At the DFT-r2SCAN level, the Σ51 (551)[1-10] symmetric tilt grain boundary in fcc Rh shows a shortest Rh-Rh contact of 2.37 Å.